Calculated properties

Compound	Symmetry	System	Method	Remark	Result
orthorhombic Ti5As3	No. 62	-	DFT (r2SCAN)	-	formation energy from the elements -0.98 eV per atom
rhombohedral barium cyanate	No. 167	p-type conduction	r²SCAN with spin–orbit coupling	The holes are so heavy that they may hop rather than move in bands, which the calculation assumes	Seebeck coefficient (1e+18 cm⁻³ doping, 300 K) 772 uV/K; Seebeck coefficient (1e+19 cm⁻³ doping, 300 K) 573 uV/K; Seebeck coefficient (1e+20 cm⁻³ doping, 300 K) 374 uV/K; Seebeck coefficient (1e+21 cm⁻³ doping, 300 K) 172 uV/K
Hg2SnSe4	I-4	at 300 K	r²SCAN+rVV10	-	50% thermal conductivity accumulation frequency 21 cm-1; 90% thermal conductivity accumulation frequency 44 cm-1
BaZnSn	P63/mmc	-	DFT (r2SCAN)	-	phonon energy at 50% accumulation of the 77 K electrical resistivity 10 meV